{"compound": "gaseous Ge(OAc)2", "system": "name: bis(acetato)germanium", "method": "ωB97X-D3(BJ)", "shortest center-to-ligand Ge-O distance [Å]": 1.963, "max. central atom-ligand distance d(Ge-O) [Å]": 2.228, "minimum O-Ge-O angle [°]": 62, "maximum O-Ge-O angle [°]": 133}
{"compound": "gaseous Ge(OH)(dmap)⁻", "system": "doublet, rearranged, anion of: (1-dimethylamino-2-propoxo)(hydroxo)germanium", "method": "ωB97X-D3(BJ)", "remark": "the ion is at best metastable", "closest Ge-O distance [Å]": 1.871, "distance between Ge and N [Å]": 4.386}
{"compound": "gaseous Ge(dmamp)2", "system": "name: bis(1-dimethylamino-2-methyl-2-propoxo)germanium", "method": "ωB97X-D3(BJ)", "shortest center-to-ligand Ge-O distance [Å]": 1.846, "max. central atom-ligand distance d(Ge-O) [Å]": 1.868, "shortest center-to-ligand Ge-N distance [Å]": 2.314, "max. central atom-ligand distance d(Ge-N) [Å]": 2.549, "∠N–Ge–N [°]": 152, "smallest nitrogen–germanium–oxygen angle [°]": 77}
{"compound": "gaseous Ge(OH)2", "system": "name: dihydroxogermanium", "method": "ωB97X-D3(BJ)", "shortest center-to-ligand Ge-O distance [Å]": 1.775, "max. central atom-ligand distance d(Ge-O) [Å]": 1.799, "∠O–Ge–O [°]": 95}